Calculated properties

Task: estimate the result of a mean-field microkinetic model on optB88-vdW//rev-vdW-DF2 (worse than guessing on published processes) for thermal ALD of NiAl on Al-terminated NiAl(100) from Ni(iPr-dad)2, then AlCl3, then H2 (doses: 10 Pa for 2 s then 100 Pa for 10 s then 100 Pa for 10 s, with 5 s purges, iPr-dad: 1,4-diisopropyl-1,4-diazabutadiene) (remark: this model missed its lab check; the model has no sink for the precursor's carbon, so any that stays limits growth; no growth of NiAl, with solid C favoured; that may be false, as this functional puts deposition too far uphill).
Answer: net Al growth per cycle (200 °C) 0.00 atoms/nm², net Ni growth per cycle (200 °C) 0.00 atoms/nm², net Al growth per cycle (400 °C) 0.00 atoms/nm² and net Ni growth per cycle (400 °C) 0.00 atoms/nm²

Q: What does a mean-field microkinetic model on optB88-vdW//rev-vdW-DF2 (worse than guessing on published processes) give for thermal ALD of CuAl2 on Al-terminated θ-CuAl2(001) from [Cu(iPr-amd)]2, then Al(N(CH3)2)3, then H2 (doses: 10 Pa for 2 s then 100 Pa for 10 s then 100 Pa for 10 s, with 5 s purges, iPr-amd: N,N'-diisopropylacetamidinate) (remark: this model missed its lab check; the precursor already loosens a ligand as it lands; the model has no sink for the precursor's carbon, so any that stays limits growth; saturation is unsure, as dense layers rebuild the surface; no growth of CuAl2, with solid C favoured; that may be false, as this functional puts deposition too far uphill; the cycles swing, perhaps falsely, and their mean is taken)?
A: The net Al growth per cycle (200 °C) is 0.017 atoms/nm² and the net Cu growth per cycle (200 °C) is 0.017 atoms/nm².

Task: estimate the result of a mean-field microkinetic model on optB88-vdW//rev-vdW-DF2 (worse than guessing on published processes) for thermal ALD of Ni2Al3 on Al-terminated Ni2Al3(10-11) from Ni(CH2CHCH2)Cp, then Al(CH3)3 (doses: 10 Pa for 2 s then 100 Pa for 10 s, with 5 s purges) (remark: this model missed its lab check; growth from the precursor alone may be false; the model has no sink for the precursor's carbon, so any that stays limits growth; the cycles deposit an excess of the co-reactant's metal, with solid C favoured; the co-reactant alone keeps depositing its own metal).
Answer: net Al growth per cycle (400 °C) 2.8 atoms/nm² and net Ni growth per cycle (400 °C) 0.00 atoms/nm²

Q: What does a mean-field microkinetic model on rev-vdW-DF2 (worse than guessing on published processes) give for thermal ALD of RuAl on Al/Ru-terminated RuAl(110) from Ru(dmbd)(CO)3, then Al(CH3CH(CH2)CH3)3 (doses: 10 Pa for 2 s then 100 Pa for 10 s, with 5 s purges, dmbd: 2,3-dimethylbutadiene) (remark: this model missed its lab check; the model has no sink for the precursor's carbon, so any that stays limits growth; no growth of RuAl, with solid Al2O3 favoured; that may be false, as this functional puts deposition too far uphill)?
A: The net Al growth per cycle (100 °C) is 0.030 atoms/nm² and the net Ru growth per cycle (100 °C) is 0.00 atoms/nm².